DFT results

Task: estimate the DFT-PBEsol result for Zn_Si (site 1 of 4) in Ti2SiGe in Pm (1 in every 8 substituted).
Answer: a-axis lattice constant 7.510 angstrom, unit-cell edge length b 3.655 angstrom, cell length c 8.776 angstrom, average nearest-neighbor distance at the 12-coordinate dopant site 2.752 angstrom and lattice volume change on a per-atom basis 0.426 %

Q: What does PBE0@PBE give for a (110) slab of SnHfO4 in I4_1md (7.3 Å thick)?
A: The ionization energy is 9.34 eV.

Task: estimate the DFT-r2SCAN result for neutral Va_S (site 2 of 5) in W2V2S5Te3 in Cm (24-atom supercell).
Answer: DOS near EF (about ±0.4 eV) 0.388 states/eV per atom, near-EF spin polarization -8.98 %, M_tot per cell 3.234 μ_B and largest local spin magnetic moment μ_spin 0.758 μ_B

Task: estimate the optB88-vdW result for neutral Vac_Re (site 1 of 2) in WRe3B8 in Cm (24-atom supercell).
Answer: DOS near EF (about ±0.4 eV) 0.300 states/eV per atom

As measured, bulk GaN (zincblende, F-43m) has a band gap of 3.3 eV (0 K, direct).
Task: estimate the HSE06@PBE result for the (110) surface of zinc-blende GaN in F-43m (8.0 Å film).
Answer: computed energy band gap 2.55 eV

Q: What does PET-OMAD-S (machine-learned potential) give for WIrO4 in Cmmm?
A: The bulk modulus is 271 GPa.

Task: estimate the DFT-r2SCAN result for Si_Al (next to 6 Al, 3 Cu and 3 Rh) in RhCu2Al2 in R3m (with 12.5% silicon).
Answer: DOS near EF (about ±0.4 eV) 0.442 states/eV per atom

Task: estimate the DFT-PBEsol result for HfTiWVO8 in Pm.
Answer: crystal density 4.561 g/cm3, average nearest-neighbor distance 1.873 angstrom, a-axis lattice constant 6.019 angstrom, unit-cell edge length b 3.878 angstrom, cell length c 9.190 angstrom and angle between the a and c axes of the conventional cell 90.02 deg

Q: What does PBEsol+D3 give for Ge_Sb (next to 4 Ga) in In3Ga3As4Sb2 in P3m1 (1 in every 6 substituted) (remark: doubtful: it includes the strain energy of another functional's geometry)?
A: The substitutional energy is 0.38 eV.

Task: estimate the WC result for a (010) slab of FeB-type LaSi (10.0 Å thick).
Answer: WF 2.65 eV

Task: estimate the DFT (LDA) result for Cd5HgTe6 in P3m1.
Answer: a-axis lattice constant 4.548 angstrom and cell length c 22.25 angstrom

Q: What does DFT-PBE give for Sn2GeC3N8 in Pm?
A: The mean separation ⟨d⟩ between carbon and its 4 closest neighbors is 1.578 angstrom.

As measured, BN (cubic, F-43m) has an electron affinity of -0.3 eV.
Q: What does HSE06@PBE give for a (110) slab of c-BN (3.8 Å thick)?
A: The electron affinity is 5.24 eV.

Task: estimate the SevenNet-0 (machine-learned potential) result for SnSiO4 in C2221.
Answer: lowest zone-center optical phonon frequency (negative if imaginary) 48.58 cm-1

Task: estimate the DFT-PBE result for GaAlNAs in P3m1.
Answer: DOS near EF (about ±0.2 eV) 0.100 states/eV per atom

Task: estimate the DFT-PBE result for Ta2N2SeS in P4mm.
Answer: atomic volume 13.4 A^3/atom

Task: estimate the DFT-PBEsol result for a (110) slab of Nb2RhGa in Pmmm (4.6 Å thick).
Answer: average nearest-neighbor distance 2.653 angstrom, film thickness measured between the outermost atomic centers 3.096 angstrom and smallest interatomic separation 2.633 angstrom

Task: estimate the DFT-PBE result for a neutral Ge vacancy (next to 1 Ge and 3 Si) in Ge3Si5 in Amm2 (32-atom cell).
Answer: computed E_LUMO − E_HOMO 0.000 eV

Task: estimate the SevenNet-l3i5 (machine-learned potential) result for Cs2CdCl3F in I4mm (remark: doubtful: the cell and its end members may not have kept one structure).
Answer: ΔE_mix vs. I4/mmm Cs2CdCl4 and I4/mmm Cs2CdF4 46.14 meV atom⁻¹

In the lab, SnTe (cubic, Fm-3m) shows an electron affinity of 4.5 eV (298 K).
Q: What does DFT-PBEsol give for a (001) slab of rock salt SnTe in Fm-3m (6.3 Å thick)?
A: The electron affinity is 3.41 eV.

Task: estimate the HSE03 result for a (010) slab of HfPdSi in Pnma (9.7 Å thick) (remark: doubtful: the step to a band edge, which was taken from another method's bands, may not hold here).
Answer: computed energy band gap 0.00 eV

Task: estimate the SevenNet-l3i5 (machine-learned potential) result for a (110) slab of WMoN in I4_1md (7.5 Å thick).
Answer: surface energy σ 2.60 J/m^2

Q: What does DFT-PBEsol give for a (10-10) slab of TiCrP in P-62m (16.5 Å thick) (remark: doubtful)?
A: The average nearest-neighbor distance is 2.372 angstrom, the film thickness measured between the outermost atomic centers is 15.13 angstrom and the smallest interatomic separation is 2.253 angstrom.

Q: What does DFT (LDA) give for a (110) slab of CoNiAl2 in P4/mmm (8.2 Å thick)?
A: The WF is 4.93 eV.